[HSE06] tetragonal LaAgIn₃ in I4mm, No. 107: calculated band gap = 0.00 eV
[SevenNet-0 (machine-learned potential)] tetragonal PdAuAgIn in I4̄m2, No. 119, -1.2% biaxial strain parallel to (100): volume = 17.9 Å³ per atom
[PBEsol] tetragonal KAg₂VO₄ in I4̄2m, No. 121 (remark: doubtful): static dielectric constant = 15.5
[HSE06+D3(BJ)] rhombohedral In₂Ga₂S₃Se in R3m, No. 160, +1% biaxial strain parallel to (0001): volume = 24.1 Å³ per atom
[LDA] orthorhombic RbKAuSb in Ama2, No. 40 (remark: doubtful: it includes the strain energy of another functional's geometry): formation energy = -0.47 eV per atom
[LDA] orthorhombic SnCdSeTe in Pmn2₁, No. 31, fixed SnGeSeTe cell: lowest optical phonon at the zone centre (negative if imaginary) = 25.45 cm⁻¹
[PET-OMAD-S (machine-learned potential)] orthorhombic Sr₂PdPtSn₆ in Amm2, No. 38: volume = 25.7 Å³ per atom
[BEEF-vdW] Nb3Pd in Pm-3n: Poisson's ratio (Hill average) = 0.330, longitudinal speed of sound in a polycrystal = 5.492 km/s, transverse speed of sound in a polycrystal = 2.769 km/s, elastic Debye temperature = 355.4 K
[HSE06] CaCuZn2 in R3m: lowest optical phonon at the zone centre (negative if imaginary) = 69.80 cm⁻¹
[r2SCAN] Ca2Ge2Te3Se in Pm: density = 4.974 g/cm³, mean distance to the nearest neighbour = 2.965 Å, lattice constant a = 7.468 Å, lattice constant b = 4.314 Å, lattice constant c = 7.537 Å, β of the conventional cell = 109.1 °
[LDA] hexagonal Sc₂MoB₆ in P6/mmm, No. 191: lowest optical phonon at the zone centre (negative if imaginary) = 272.3 cm⁻¹
[PBEsol] monoclinic Na₂LaBiSe₄ in P2/m, No. 10 (remark: doubtful): electron effective mass = 0.25 electron masses
[r2SCAN+rVV10] V5Ni in P2/m: formation energy = -0.07 eV per atom
[HSE12s] monoclinic FrRbSe₃S in Cm, No. 8: density of states within about 0.4 eV of the Fermi level = 0.295 states/eV per atom
[PBEsol] orthorhombic ZrTaGa in Imma, No. 74: bulk modulus = 147 GPa
[TASK] orthorhombic Cd₂Pb₂S₃Se in Pmm2, No. 25: hole mass (harmonic mean over directions) = 0.839 m_e
[SevenNet-0 (machine-learned potential)] monoclinic Mg₂La₂Ag₃AuGa₂ in C2, No. 5: lowest optical phonon at the zone centre (negative if imaginary) = 26.42 cm⁻¹
[PBEsol+SOC] orthorhombic VBiTe in Pmn2₁, No. 31 (remark: not the ground state): calculated band gap = 0.00 eV
[SevenNet-l3i5 (machine-learned potential)] trigonal AgTlGeH₆ in P312, No. 149: formation energy = 0.37 eV per atom
[r2SCAN] hexagonal BaAgSb in P6̄m2, No. 187: bulk modulus = 44 GPa
[HSE06] rhombohedral Pb₄HgS₃Se₂ in R3m, No. 160 (remark: without LO-TO splitting): highest zone-center phonon = 234 cm⁻¹
[SCAN] rhombohedral Sc₂TeSe in R3̄m, No. 166: formation energy = -1.51 eV per atom
[r2SCAN+D3(BJ)] tetragonal Cs₂SnCl₄Br₂ in I4/mmm, No. 139 (remark: doubtful: it includes the strain energy of another functional's geometry): formation energy = -1.79 eV per atom
[r2SCAN+rVV10] rhombohedral Na₂PbSnCl₆ in R3, No. 146 (remark: doubtful): electron effective mass = 1.60 electron masses